| Compound | Space group | Case | Theory | Result |
|---|---|---|---|---|
| tetragonal germanium disulfide(1 1 0) slab | I-42d, No. 122 | 13.8 Å film | GGA-PBEsol | theoretical lowest direct bandgap 1.969 eV |
| Cu₃Ru | Pm-3m, No. 221 | - | PET-OMat-S (machine-learned potential) | mean atomic volume 13 Å3/atom |
| copper(I) chloride | - | (110) slab, about 9 Å thick, with F for the outermost Cl | PBE+D3(BJ) | ionization potential 4.7 eV |
| Ni2Al5 | R-3m | (11-20) surface, 5.7 Å film | GGA-PBE | work function 4.3 eV |